cubic RbTaF3 [Pm-3m, cubic], -2.25% biaxial strain in the (001) plane by r2SCAN+SOC => D(E) averaged from about 0.2 eV below to about 0.2 eV above EF 0.936 states/eV per atom, average in-plane stress (tensile positive) -3.689 GPa
rhombohedral Ta2CoAl3 [R-3m, rhombohedral], +1% uniaxial strain along [11-20] by r2SCAN+rVV10 => D(E) averaged from about 0.2 eV below to about 0.2 eV above EF 0.745 states/eV per atom, elastic strain energy 1.313 meV per atom, applied uniaxial stress (σ > 0 for tension) 2.882 GPa
orthorhombic Sc2AgGa3 [Pmm2, orthorhombic] by vdW-DF3-opt1 => D(E) averaged from about 0.2 eV below to about 0.2 eV above EF 0.571 states/eV per atom
orthorhombic Mg2PdGa3 [Pmm2, orthorhombic] by r2SCAN+rVV10 (remark: doubtful) => D(E) averaged from about 0.2 eV below to about 0.2 eV above EF 0.254 states/eV per atom